Simulation summary

VFeRh$_2$ (space group P4/mmm, No. 123) | r2SCAN (remark: metallic, and in good metals electrons carry most of the heat) | ratio of bulk to shear moduli (K/G) 2.10 | longitudinal wave speed c$_L$ 6.00 km/s | transverse sound velocity 3.24 km/s | mean acoustic wave velocity 3.62 km/s | θ$_D$ 454 K | minimum lattice thermal conductivity κ$_{min}$ 1.2 W/(m·K)
La$_2$Pd$_2$Pb (space group P4/mbm, No. 127) | r2SCAN (remark: metallic, and in good metals electrons carry most of the heat) | ratio of bulk to shear moduli (K/G) 2.66 | longitudinal wave speed c$_L$ 3.53 km/s | transverse sound velocity 1.77 km/s | mean acoustic wave velocity 1.98 km/s | θ$_D$ 201 K | minimum lattice thermal conductivity κ$_{min}$ 0.46 W/(m·K)
MgAu2Zn (space group Fm-3m) | r2SCAN (remark: metallic, and in good metals electrons carry most of the heat) | ratio of bulk to shear moduli (K/G) 4.30 | longitudinal wave speed c$_L$ 3.46 km/s | transverse sound velocity 1.46 km/s | mean acoustic wave velocity 1.65 km/s | θ$_D$ 193 K | minimum lattice thermal conductivity κ$_{min}$ 0.55 W/(m·K)
NbCoNiRu (space group Pmmm, No. 47) | r2SCAN (remark: metallic, and in good metals electrons carry most of the heat) | ratio of bulk to shear moduli (K/G) 2.03 | longitudinal wave speed c$_L$ 6.14 km/s | transverse sound velocity 3.35 km/s | mean acoustic wave velocity 3.74 km/s | θ$_D$ 473 K | minimum lattice thermal conductivity κ$_{min}$ 1.3 W/(m·K)
titanium(IV) carbonate (space group P2$_1$/c, No. 14) | r2SCAN | ratio of bulk to shear moduli (K/G) 1.36 | longitudinal wave speed c$_L$ 5.22 km/s | transverse sound velocity 3.18 km/s | mean acoustic wave velocity 3.51 km/s | θ$_D$ 461 K | minimum lattice thermal conductivity κ$_{min}$ 1.3 W/(m·K)
WNiPt (space group Imm2, No. 44) | r2SCAN (remark: metallic, and in good metals electrons carry most of the heat) | ratio of bulk to shear moduli (K/G) 2.36 | longitudinal wave speed c$_L$ 5.13 km/s | transverse sound velocity 2.67 km/s | mean acoustic wave velocity 2.99 km/s | θ$_D$ 372 K | minimum lattice thermal conductivity κ$_{min}$ 1.0 W/(m·K)
MgAg$_2$Au$_8$ (space group C2/m, No. 12) | r2SCAN (remark: metallic, and in good metals electrons carry most of the heat) | ratio of bulk to shear moduli (K/G) 4.44 | longitudinal wave speed c$_L$ 3.33 km/s | transverse sound velocity 1.39 km/s | mean acoustic wave velocity 1.57 km/s | θ$_D$ 180 K | minimum lattice thermal conductivity κ$_{min}$ 0.51 W/(m·K)
HfTiS$_6$ (space group Pm, No. 6) | r²SCAN+rVV10 | ratio of bulk to shear moduli (K/G) 1.60 | longitudinal wave speed c$_L$ 4.28 km/s | transverse sound velocity 2.50 km/s | mean acoustic wave velocity 2.77 km/s | θ$_D$ 306 K | minimum lattice thermal conductivity κ$_{min}$ 0.71 W/(m·K)